- intact O site in the near-interface region of amorphous SiO2 on β-Ga2O3(-201), 5.7 Å into the amorphous SiO2 from interface 1, total charge +1, reaction: O-H → H on another O, sought towards the channel's middle: HISS (remark: one path at one site in one model; not checked against measurements) forward activation energy 1.29 eV, Ea,rev 1.11 eV, energy difference between final and initial states, E_f − Ei 0.18 eV
- gas-phase ligand exchange Al(CH3CH(CH3)O)(CH3)2 + SiCl(CH3)3 → Al(CH3)2Cl + Si(CH3)3(OCH(CH3)2): PW6B95-D3(BJ)//ωB97X-D3(BJ) (remark: not checked against measurements) enthalpy of reaction at 298 K -22.4 kJ/mol
- amorphous La2O3 with one added Bi atom, net charge +5, Fermi energy at midgap, cell average over ground-state sites: DD-PBE0 on r2SCAN geometries (remark: not checked against measurements; a learned potential made the glass; the glass settled further in some cells; charge or spin leaves the guest in some cells; this method may prefer other sites) incorporation energy relative to an isolated Bi atom 0.70 eV
- the reaction 2 Ni(iPr-dad)2(g) + 1/2 Si2Cl6(g) → Ni2Si(s) + 4 CH3CN(g) + 6 C2H4(g) + 4 C2H2(g) + 4 HCN(g) + 13/2 H2(g) + 3 HCl(g), iPr-dad: 1,4-diisopropyl-1,4-diazabutadiene: rev-vdW-DF2 (remark: this method missed its lab check, putting depositions too far uphill) electronic contribution to the reaction energy 27.65 eV, reaction Gibbs energy at 200 °C with all gaseous species at partial pressures of 1 bar 5.67 eV, reaction Gibbs energy at 300 °C with all gaseous species at partial pressures of 1 bar 1.77 eV, reaction Gibbs energy at 400 °C with all gaseous species at partial pressures of 1 bar -2.13 eV
- SrF2 in Fm-3m, cleavage on the (211) plane, fluorite-type structure, cut between atomic planes 1.18 Å apart, with Sr and F outermost on both sides: r2SCAN (remark: not checked against measurements; the clean faces are a reconstruction, which may need heat to form) relaxed cleavage energy (sum over both faces, 1×1 cell) 1.344 J/m2
- atomic Rh adsorbed on Si-terminated MnP-type RhSi(011) (axes b < a < c) precovered with 15.2 Si per nm², 1.58 nm² cell: r2SCAN+rVV10//rev-vdW-DF2 (remark: the same calculation in rev-vdW-DF2 missed its lab check on clean surfaces) formation energy with solid elemental Rh as reference -0.72 eV, adsorption energy penalty vs. the clean surface (positive = weaker binding) -1.49 eV
- otherwise H-covered diamond(110), reaction C2H4(g) → C2H4* (addition to dangling bonds; one C atom bonds to the bare site) at a bare C atom, a neighbouring C bears H, 1.07 nm² cell: transition-state theory on rev-vdW-DF2//r2SCAN+rVV10 (remark: r2SCAN+rVV10 missed its lab check on barriers) log10 r (r in s⁻¹ per free site), from the gas phase at 1 Torr and 700 °C -0.1, log10 r (r in s⁻¹ per free site), from the gas phase at 1 Torr and 900 °C 0.3, log10 r (r in s⁻¹ per free site), from the gas phase at 1 Torr and 1100 °C 0.7
- hydroxylated α-Al2O3(0001), with 15.3 bridging OH per nm², O atom (in a molecule with no bond to the surface; bonded to H and C; accepting 2 H bonds from O, donating an H bond to O) of intact adsorbed BuOH, coverage 0.73 per nm²: r2SCAN ΔSCF on r2SCAN+rVV10 geometries (remark: not checked against measurements) core-level O 1s binding-energy shift (relative to O bonded to H and C in gaseous BuOH) -1.93 eV, initial-state part of the O 1s shift (relative to O bonded to H and C in gaseous BuOH) -0.49 eV, final-state (screening) part of the O 1s shift (relative to O bonded to H and C in gaseous BuOH) -1.44 eV
- scission of Al(CH3)Br* into AlBr* and CH3* on Al-terminated ZrAl3 (110) in the D0₂₃ (ZrAl3-type) structure: optB88-vdW//rev-vdW-DF2 (remark: the same calculation in rev-vdW-DF2 missed its lab check) reaction barrier measured from the adsorbed reactant 0.43 eV
- IrO2 in P42/mnm, B trapped at a vacancy of Ir, B next to 3 O: r2SCAN (remark: not checked against measurements) vacancy trapping energy of interstitial boron neglecting zero-point energy (positive when trapping is favorable) 4.78 eV, binding energy Eb between the vacancy and the B interstitial (zero-point vibrations included, positive if binding is favourable) 4.77 eV
- aqueous cleavage of the Si-O bond of SiF-O at a bridgehead of the cage Si(OSiH2O)3SiH (a cluster model of SiO2) by F⁻, explicit solvation by 3 further H2O, 1 mol dm⁻³ etchant, by an associative mechanism: PBE0-D3(BJ)/SMD//B3LYP-D4 (remark: this method missed its lab check) ΔG of the reactant complex vs. separated reactants (25 °C) 42.2 kJ/mol, G_rel of the 1st TS (forming Si–F bond, 25 °C, zero at separated reactants) 49.9 kJ/mol, ΔG(INT) vs. separated reactants (adduct, 25 °C) 16.7 kJ/mol, Gibbs energy of the Si–O cleavage transition state (TS2) at 25 °C measured from the reactants at infinite separation 58.9 kJ/mol, relative Gibbs energy of the post-reaction complex (25 °C, separated reactants as zero) 2.6 kJ/mol
- CoSi in P213, unsupported 1.75-nm-thick nanosheet with (100) faces, made, 32-atomic-layer slab, both sides Co/Si-terminated and cleaved 0.87 Å above the next Co/Si plane, top side covered by an ordered N overlayer (5.2 atoms nm⁻²), at 300 K, current parallel to the more conductive in-plane <100> axis, atomic-sphere projection: r2SCAN (remark: magnetic here, unlike the bulk, perhaps spuriously; functionals differ widely on its moments) G_ads/G_total (ballistic, adsorbed N) 1.0 %, fraction of the ballistic conductance carried by layer 1 from the top (Co) 4.2 %, fraction of the ballistic conductance carried by layer 2 from the top (Si) 0.3 %, fraction of the ballistic conductance carried by layer 3 from the top (Si) 0.4 %, fraction of the ballistic conductance carried by layer 4 from the top (Co) 6.6 %, fraction of the ballistic conductance carried by layer 5 from the top (Co) 6.6 %